LaPdAuAg (#160), neutral Au monovacancy (V_Au), 32-atom cell, chemical potentials of the pure elements by PET-MAD-S 1.6 (machine-learned potential) → formation energy 1.27 eV
Zr2TiCo2Si3 (#36) by DFT (r2SCAN) → density of states within about 0.4 eV of the Fermi level 0.732 states/eV per atom, energy of mixing from Zr3Co2Si3 and Ti3Co2Si3 in the Cmcm structure 14.23 meV/atom
HfTa (#221) by hybrid DFT (HSE06) → density of states within about 0.4 eV of the Fermi level 1.435 states/eV per atom, energy of mixing from Ta and Hf in the Im-3m structure 152.2 meV/atom
NiTeO4 (Imma), neutral Li interstitial, 24-atom cell, from the pure elements by DFT (r2SCAN) (remark: not the ground state) → formation energy -2.91 eV
MgRuO4 (#30), neutral Ru-on-Mg antisite defect (Ru_Mg), 24-atom cell, chemical potentials of the pure elements by hybrid DFT (HSE06) (remark: doubtful: it includes the strain energy of another functional's geometry) → formation energy 1.84 eV
YAgS2 (#5) by PET-OMAD-S+D3(BJ) (machine-learned potential) → bulk modulus 80 GPa
α-Mg2C3 by DD-PBE0 → calculated widest gap near the Fermi level 2.726 eV, calculated gap between filled and empty levels 2.726 eV
In2TeSe (#8), two-dimensional crystal, 4-layer by r2SCAN+D4 (remark: doubtful) → ionization potential 5.35 eV